Calculated properties

compound & space group & case & method & result \\
\hline
Co2AgAl3(110) surface & P4/mmm, tetragonal & d_slab = 4.0 Å & DFT-PBEsol & density of states within about 0.2 eV of the Fermi level 0.831 states/eV per atom; spin polarisation near the Fermi level -47.45 %; largest spin moment on one atom 0.654 μB \\
Ag3CuAl2 & P4mm & (110) surface, 6.4 Å film & DFT-r2SCAN & density of states within about 0.2 eV of the Fermi level 0.331 states/eV per atom \\
1T-tantalum ditelluride & P-3m1, trigonal & atomically thin sheet, 1L & N12 & density of states within about 0.2 eV of the Fermi level 0.711 states/eV per atom \\
Hf4AlC2Se(11-20) surface & P-6m2, hexagonal & d_slab = 8.3 Å & r2SCAN+SOC & density of states within about 0.2 eV of the Fermi level 0.482 states/eV per atom \\